Simulation summary

crystal, space group, theory, result
Sr2MnTaO6, #12, r2SCAN+U, occupation n_3d per Mn atom 4.9; barycentre of the filled part of the Mn 3d band referenced to the valence band edge Ev -4.11 eV; occupation n_5d per Ta atom 2.4; barycentre of the filled part of the Ta 5d band referenced to the valence band edge Ev -4.89 eV; occupation n_2p per O atom 5.1; barycentre of the filled part of the O 2p band referenced to the valence band edge Ev -3.43 eV
Ba8CoTi3Si8O32, P4, r2SCAN+U, occupation n_3p per Si atom 0.9; barycentre of the filled part of the Si 3p band referenced to the valence band edge Ev -3.89 eV; occupation n_2p per O atom 5.2; barycentre of the filled part of the O 2p band referenced to the valence band edge Ev -2.18 eV
Sc4CoPd2, R-3m, r2SCAN, occupation n_3d per Sc atom 1.8; centre of gravity of the occupied Sc 3d states with respect to the Fermi energy -1.89 eV; occupation n_3d per Co atom 7.9; centre of gravity of the occupied Co 3d states with respect to the Fermi energy -1.79 eV; occupation n_4d per Pd atom 9.2; centre of gravity of the occupied Pd 4d states with respect to the Fermi energy -3.95 eV
Mn2Fe2Ni2GaAl, #115, r2SCAN, occupation n_4s per Ga atom 1.3; centre of gravity of the occupied Ga 4s states with respect to the Fermi energy -7.58 eV; occupation n_4p per Ga atom 2.8; centre of gravity of the occupied Ga 4p states with respect to the Fermi energy -3.75 eV; occupation n_3p per Al atom 2.7; centre of gravity of the occupied Al 3p states with respect to the Fermi energy -3.64 eV
Sc2NbRh5B2, #127, r2SCAN, occupation n_3d per Sc atom 1.7; centre of gravity of the occupied Sc 3d states with respect to the Fermi energy -3.05 eV; occupation n_4d per Nb atom 4.0; centre of gravity of the occupied Nb 4d states with respect to the Fermi energy -3.52 eV; occupation n_4d per Rh atom 8.2; centre of gravity of the occupied Rh 4d states with respect to the Fermi energy -3.60 eV
ZrTiSbAs, P-3m1, r2SCAN, occupation n_4d per Zr atom 3.2; centre of gravity of the occupied Zr 4d states with respect to the Fermi energy -2.78 eV; occupation n_3d per Ti atom 3.0; centre of gravity of the occupied Ti 3d states with respect to the Fermi energy -2.12 eV; occupation n_5s per Sb atom 1.6; centre of gravity of the occupied Sb 5s states with respect to the Fermi energy -9.78 eV
NpSb2, #64, r2SCAN+rVV10, occupation n_6d per Np atom 2.4; occupation n_5f per Np atom 4.1; centre of gravity of the occupied Np 5f states with respect to the Fermi energy -0.81 eV; occupation n_5s per Sb atom 1.5; centre of gravity of the occupied Sb 5s states with respect to the Fermi energy -9.10 eV; occupation n_5p per Sb atom 3.3
CH6Cl5Hg2N3, #20, r2SCAN+rVV10, occupation n_5d per Hg atom 9.9; barycentre of the filled part of the Hg 5d band referenced to the valence band edge Ev -5.50 eV; occupation n_2p per C atom 1.8; barycentre of the filled part of the C 2p band referenced to the valence band edge Ev -6.22 eV; occupation n_2p per N atom 4.2; barycentre of the filled part of the N 2p band referenced to the valence band edge Ev -5.02 eV
Ta2RhPt, #123, r2SCAN, occupation n_5d per Ta atom 4.0; centre of gravity of the occupied Ta 5d states with respect to the Fermi energy -2.67 eV; occupation n_4d per Rh atom 8.2; centre of gravity of the occupied Rh 4d states with respect to the Fermi energy -3.10 eV; occupation n_5d per Pt atom 8.8; centre of gravity of the occupied Pt 5d states with respect to the Fermi energy -4.37 eV
InSnICl2, #1, r2SCAN+rVV10, occupation n_5s per In atom 1.9; barycentre of the filled part of the In 5s band referenced to the valence band edge Ev -2.73 eV; occupation n_5p per In atom 0.9; occupation n_5s per Sn atom 1.8; barycentre of the filled part of the Sn 5s band referenced to the valence band edge Ev -5.33 eV; occupation n_5p per Sn atom 1.5
FrCuVF6, #74, r2SCAN+U, occupation n_3d per Cu atom 9.1; barycentre of the filled part of the Cu 3d band referenced to the valence band edge Ev -2.74 eV; occupation n_3d per V atom 2.9; barycentre of the filled part of the V 3d band referenced to the valence band edge Ev -2.56 eV; occupation n_2p per F atom 5.7; barycentre of the filled part of the F 2p band referenced to the valence band edge Ev -5.08 eV
CaSc3Au4, #166, r2SCAN, occupation n_3d per Sc atom 1.9; centre of gravity of the occupied Sc 3d states with respect to the Fermi energy -2.36 eV; occupation n_5d per Au atom 9.6; centre of gravity of the occupied Au 5d states with respect to the Fermi energy -5.10 eV
Ca3Cu4Sb4, P-3m1, r2SCAN, occupation n_3d per Cu atom 9.8; centre of gravity of the occupied Cu 3d states with respect to the Fermi energy -2.93 eV; occupation n_5s per Sb atom 1.7; centre of gravity of the occupied Sb 5s states with respect to the Fermi energy -9.51 eV; occupation n_5p per Sb atom 4.4; centre of gravity of the occupied Sb 5p states with respect to the Fermi energy -2.59 eV
Rb2PdBr3Cl, #38, r2SCAN+rVV10, occupation n_3p per Cl atom 5.6; barycentre of the filled part of the Cl 3p band referenced to the valence band edge Ev -2.38 eV
Sm3Si6N11, #100, r2SCAN, occupation n_5d per Sm atom 1.4; barycentre of the filled part of the Sm 5d band referenced to the valence band edge Ev -2.72 eV; occupation n_3p per Si atom 1.1; barycentre of the filled part of the Si 3p band referenced to the valence band edge Ev -4.97 eV; occupation n_2p per N atom 4.5; barycentre of the filled part of the N 2p band referenced to the valence band edge Ev -3.17 eV
SrCoPdGe2, #119, r2SCAN, occupation n_4p per Ge atom 3.2; centre of gravity of the occupied Ge 4p states with respect to the Fermi energy -2.97 eV
MoCoP, #189, r2SCAN, occupation n_4d per Mo atom 5.5; centre of gravity of the occupied Mo 4d states with respect to the Fermi energy -3.08 eV; occupation n_3d per Co atom 7.9; centre of gravity of the occupied Co 3d states with respect to the Fermi energy -2.22 eV; occupation n_3p per P atom 3.5; centre of gravity of the occupied P 3p states with respect to the Fermi energy -5.69 eV
Ca2GaTcO6, #14, r2SCAN, occupation n_2p per O atom 5.1; centre of gravity of the occupied O 2p states with respect to the Fermi energy -3.64 eV
SbOF, #14, r2SCAN+rVV10, occupation n_2p per F atom 5.6; barycentre of the filled part of the F 2p band referenced to the valence band edge Ev -4.08 eV
C6H12N2O7Te, #2, r2SCAN+rVV10, occupation n_2p per N atom 3.9; barycentre of the filled part of the N 2p band referenced to the valence band edge Ev -4.30 eV; occupation n_5s per Te atom 0.8; barycentre of the filled part of the Te 5s band referenced to the valence band edge Ev -10.47 eV; occupation n_5p per Te atom 1.4; barycentre of the filled part of the Te 5p band referenced to the valence band edge Ev -6.12 eV
K2Sc2US6, C2/m, r2SCAN+rVV10, occupation n_3p per K atom 6.0; barycentre of the filled part of the K 3p band referenced to the valence band edge Ev -14.09 eV; occupation n_3d per Sc atom 1.6; occupation n_6d per U atom 2.4; occupation n_5f per U atom 2.9; barycentre of the filled part of the U 5f band referenced to the valence band edge Ev -0.74 eV
Cu2Ge, #189, r2SCAN, occupation n_3d per Cu atom 9.7; centre of gravity of the occupied Cu 3d states with respect to the Fermi energy -3.63 eV; occupation n_4s per Ge atom 1.6; centre of gravity of the occupied Ge 4s states with respect to the Fermi energy -9.25 eV; occupation n_4p per Ge atom 3.3; centre of gravity of the occupied Ge 4p states with respect to the Fermi energy -4.47 eV
HfZr, #187, r2SCAN, occupation n_5d per Hf atom 3.0; centre of gravity of the occupied Hf 5d states with respect to the Fermi energy -1.67 eV; occupation n_4d per Zr atom 3.1; centre of gravity of the occupied Zr 4d states with respect to the Fermi energy -1.64 eV
Mg4Pd2Zn3, #164, r2SCAN, occupation n_4d per Pd atom 9.7; centre of gravity of the occupied Pd 4d states with respect to the Fermi energy -3.29 eV; occupation n_3d per Zn atom 10; centre of gravity of the occupied Zn 3d states with respect to the Fermi energy -7.69 eV